Calculated properties

Within ωB97M-V/SMD//B3LYP-D4, B-N bond breaking by H3PO4(aq) in SiBN modeled as a B(OH)2-NHSiH3 cluster (3 additional explicit water molecules, 1 M etchant, associative mechanism) (remark: this method missed its lab check) is found to have an electronic energy of the reactant complex relative to the isolated reactants of -37.7 kJ mol⁻¹, a relative electronic energy of TS1 (B–O bond forming, separated reactants = 0) of -13.4 kJ mol⁻¹, a ΔE_elec of the intermediate (adduct) vs. separated reactants of -62.3 kJ mol⁻¹, a ΔE_elec of the B–N bond-breaking transition state TS2 vs. separated reactants of -34.6 kJ mol⁻¹ and an electronic energy of the exit-channel complex relative to the separated-reactant asymptote of -70.4 kJ mol⁻¹.

Si–N bond cleavage in the silicon oxynitride cluster model Si(OSiH3)2(NH2)-NHSiH3 by HF2⁻ in aqueous solution (3 additional explicit water molecules, 1 M etchant, associative mechanism) was studied in ωB97M-V/SMD//B3LYP-D4 (remark: this method missed its lab check), where its electronic energy of the reactant complex relative to the isolated reactants equals -36.0 kJ mol⁻¹, its relative electronic energy of TS1 (Si–F bond forming, separated reactants = 0) equals -36.5 kJ mol⁻¹, its relative electronic energy of the first intermediate (adduct, separated reactants = 0) equals -114.1 kJ mol⁻¹, its TS2 electronic energy referenced to the free reactants (Si-F bond-forming step) equals -67.8 kJ mol⁻¹, its ΔEel(separated reactants → adduct IM2) equals -113.1 kJ mol⁻¹ and its electronic energy of TS3 (H transfer) relative to the separated reactants equals -79.8 kJ mol⁻¹.

Ga-P bond breaking by HF(aq) in GaP modeled as a Ga(OH)2(H2O)-PH2 cluster (1 M etchant, 3 more waters treated explicitly, bond from the metal to the incoming group forms first) was studied in ωB97M-V/SMD//B3LYP-D4 (remark: this method missed its lab check; includes the metal's uptake of water; the metal may hold too few waters), where its electronic energy of the reactant complex relative to the isolated reactants equals -66.5 kJ mol⁻¹, its electronic energy of the first transition state relative to the separated reactants (Ga-F forms, Ga-O breaks and 3 H transfers) equals -37.1 kJ/mol, its Eel(INT1, bond intact, new non-water group on the metal) − Eel(separated reactants) equals -92.4 kJ mol⁻¹, its TS2 electronic energy (H transfer, vs. free reactants) equals -13.2 kJ mol⁻¹, its second-intermediate electronic energy (bond not yet cleaved, incoming non-water group coordinated to the metal, zero at infinitely separated reactants) equals -70.2 kJ mol⁻¹ and its relative electronic energy of TS3 (Ga-P scission, separated reactants set to zero) equals -71.9 kJ mol⁻¹.

the aqueous cleavage of the Ge-O bond of Ge(OH)3-OSiH3 (a cluster model of SiGe's oxide) by two HF (3 further explicit waters, etchant at 1 mol/L, its parts already together, associative path) was studied in ωB97M-V/SMD//B3LYP-D4 (remark: this method missed its lab check), where its electronic energy of the reactant complex relative to the isolated reactants equals -39.7 kJ mol⁻¹, its electronic energy of the first transition state (Ge–F bond formation with hydrogen transfer) with respect to the isolated reactants equals -34.9 kJ mol⁻¹, its relative electronic energy of the first intermediate (adduct, separated reactants = 0) equals -55.8 kJ mol⁻¹, its electronic energy ΔE of the second TS (transfer of 2 H) measured from the separated reactants equals -46.6 kJ mol⁻¹, its ΔEel(separated reactants → adduct IM2) equals -71.4 kJ mol⁻¹ and its electronic energy of the third transition state relative to the separated reactants (Ge-F forms and H transfer) equals -36.9 kJ/mol.

the aqueous cleavage of the Si-C bond of Si(OH)3-CH2Cl (a cluster model of a low-k film, as made or after a plasma) by HF (3 additional explicit water molecules, 1 M etchant, associative mechanism) was studied in ωB97M-V/SMD//B3LYP-D4 (remark: this method missed its lab check), where its electronic energy of the reactant complex relative to the isolated reactants equals -35.4 kJ mol⁻¹, its electronic energy of the first saddle point (Si–F bond making with 2 H transfers) relative to the separated-reactant asymptote equals -1.3 kJ mol⁻¹, its ΔE_elec of the intermediate (adduct) vs. separated reactants equals -28.1 kJ mol⁻¹, its electronic energy change from the separated reactants to the second transition state, in which the Si–C bond is cleaved and 2 H transfers take place equals 87.6 kJ mol⁻¹ and its electronic energy of the exit-channel complex relative to the separated-reactant asymptote equals -153.6 kJ mol⁻¹.

Within ωB97M-V/SMD//B3LYP-D4, the aqueous oxidation of the Ge-H bond of GeH(SiH3)(OH)-H (a cluster model of SiGe) by peracetic acid (3 further explicit waters, etchant at 1 mol/L, one-step oxidation) (remark: this method missed its lab check) is found to have an electronic energy of the reactant complex relative to the isolated reactants of -34.9 kJ mol⁻¹ and an electronic energy of the exit-channel complex relative to the separated-reactant asymptote of -433.2 kJ mol⁻¹.

the SiH2(GeH3)-GeH3 + ClO⁻ reaction in aqueous solution (Si–Ge bond oxidation, SiGe cluster model) (microsolvated by 3 additional H2O, c(etchant) = 1 mol/L, oxidation in multiple steps) was studied in ωB97M-V/SMD//B3LYP-D4 (remark: this method missed its lab check), where its electronic energy of the reactant complex relative to the isolated reactants equals -24.1 kJ mol⁻¹, its relative electronic energy of TS1 (Si–O bond forming, separated reactants = 0) equals -17.9 kJ mol⁻¹, its ΔE_elec of the intermediate (adduct) vs. separated reactants equals -22.1 kJ mol⁻¹, its electronic energy of the second transition state relative to the separated reactants (Ge-O forms, Si-Ge breaks and O-Cl breaks) equals -1.8 kJ/mol and its electronic energy of the exit-channel complex relative to the separated-reactant asymptote equals -443.4 kJ mol⁻¹.

Within ωB97M-V/SMD//B3LYP-D4, the aqueous Si–Ge oxidation reaction between H2SO5 and the Si(GeH3)(OH)2–GeH3 molecular cluster model of SiGe (microsolvated by 3 additional waters, 1 M etchant with its components preassociated, oxidation in a single step) (remark: this method missed its lab check) is found to have an electronic energy of the reactant complex relative to the isolated reactants of -49.2 kJ mol⁻¹ and an electronic energy of the exit-channel complex relative to the separated-reactant asymptote of -537.3 kJ mol⁻¹.

Within ωB97M-V/SMD//B3LYP-D4, the aqueous cleavage of the Si-O bond of Si(NHSiH3)2(OH)-OSiH3 (a cluster model of silicon oxynitride) by OH⁻ (3 further explicit waters, etchant at 1 mol/L, associative path) (remark: this method missed its lab check) is found to have an electronic energy of the reactant complex relative to the isolated reactants of -78.7 kJ mol⁻¹, a relative electronic energy of TS1 (Si–O bond forming, separated reactants = 0) of -31.6 kJ mol⁻¹, a ΔE_elec of the intermediate (adduct) vs. separated reactants of -85.6 kJ mol⁻¹, a ΔE_elec of the Si–O bond-breaking transition state TS2 vs. separated reactants of -52.4 kJ mol⁻¹ and an electronic energy of the exit-channel complex relative to the separated-reactant asymptote of -78.4 kJ mol⁻¹.

Within ωB97M-V/SMD//B3LYP-D4, the aqueous cleavage of the Si-Br bond of Si(SiH3)3-Br (a cluster model of silicon after a halogen's etch) by F⁻ (3 further explicit waters, etchant at 1 mol/L, associative path) (remark: this method missed its lab check) is found to have an electronic energy of the reactant complex relative to the isolated reactants of -22.5 kJ mol⁻¹, a ΔE_elec of the intermediate (adduct) vs. separated reactants of -111.9 kJ mol⁻¹ and an electronic energy of the exit-channel complex relative to the separated-reactant asymptote of -114.3 kJ mol⁻¹.

Ge-O bond breaking by H3PO4(aq) in GeO2 modeled as a Ge(OH)3-OGe(OH)3 cluster (3 additional explicit water molecules, 1 M etchant, associative mechanism) was studied in ωB97M-V/SMD//B3LYP-D4 (remark: this method missed its lab check), where its electronic energy of the reactant complex relative to the isolated reactants equals -77.4 kJ mol⁻¹, its relative electronic energy of TS1 (Ge–O bond forming, separated reactants = 0) equals -52.7 kJ mol⁻¹, its ΔE_elec of the intermediate (adduct) vs. separated reactants equals -58.9 kJ mol⁻¹, its electronic energy of the second transition state (Ge–O bond breaking with hydrogen transfer) with respect to the isolated reactants equals -39.2 kJ mol⁻¹ and its electronic energy of the exit-channel complex relative to the separated-reactant asymptote equals -66.3 kJ mol⁻¹.

the aqueous cleavage of the Sn-O bond of Sn(CH3)(OH)2-OSn(OH)2CH3 (a cluster model of a tin-oxo resist) by oxalic acid (1 M etchant, 3 more waters treated explicitly, bond from the metal to the incoming group forms first) was studied in ωB97M-V/SMD//B3LYP-D4 (remark: this method missed its lab check; includes the metal's uptake of water; the metal may hold too few waters; forms with a further bridge, which can be much lower, were left out), where its electronic energy of the reactant complex relative to the isolated reactants equals -91.7 kJ mol⁻¹, its Eel(INT1, bond intact, new non-water group on the metal) − Eel(separated reactants) equals -106.5 kJ mol⁻¹, its TS2 electronic energy referenced to the free reactants (Sn-O bond-forming step) equals -87.3 kJ mol⁻¹, its second-intermediate electronic energy (bond not yet cleaved, incoming non-water group coordinated to the metal, zero at infinitely separated reactants) equals -141.2 kJ mol⁻¹, its electronic energy of TS3 (2 H transfers) relative to the separated reactants equals -108.3 kJ mol⁻¹ and its electronic energy of the third intermediate relative to the separated reactants (with the bond whole and a new group other than water on the metal) equals -143.3 kJ/mol.